First-principles data

At the DFT (r2SCAN) level, Li2BeSiTe4 [Pc] shows a magnetic moment of 0.0 μ_B/atom. According to DFT (r2SCAN), B4N4Te3 [P2] has an E_f of -1.0 eV per atom. At the DFT (PBEsol) level, Mg3N [P63/mmc] shows a ρel-ph (T = 300 K, lowest-resistivity direction) of 9.92 μΩ·cm, a ratio of the resistivity along the least conductive direction to that along the most conductive of 3.78 and a line resistivity at 8 nm linewidth and 300 K (square cross-section) of 22.1 μΩ·cm. At the PBE+D3 level, antimony(III) oxyfluoride [P21/c] shows a ρ_calc of 5.25 g/cm^3. According to PBEsol, for the best-conducting or the mean polarisation, NaBaNiGa [Cmcm] (wavelength: 633, thickness: 10) has an Epl of the lowest plasmon mode (best-conducting or average polarization) of 9.29 eV. According to an independent-particle absorption spectrum (r2SCAN, shifted to HSE06's gap), Hg2Sb4O5Br4 [C2] has an optical anisotropy Δn (589 nm) of 0.297, a refractive index at a wavelength of 589 nm of 2.26 and a calculated offset of the absorption edge above Eg of 0.04 eV. At the r2SCAN+rVV10 level, LuCuCd2Se4 [Pnma] shows an atomic volume of 25 Å^3/atom. According to a calculation of effective masses (r2SCAN on HSE06's structure, without spin-orbit coupling), InGaO3 [Pna21] has a mh* along the lightest direction of 11.95 m_0, a maximum eigenvalue of the hole effective-mass tensor of 29.7 m_0, a splitting between the top two valence bands at the VBM of 0.02 eV, a minimum CB to CB+1 separation ΔE_min around the CBM of 2.40 eV, a smallest separation ΔE_min to the next band for near-edge hole states of 0.00 eV and an absolute CBM offset between spin channels of 0.00 eV.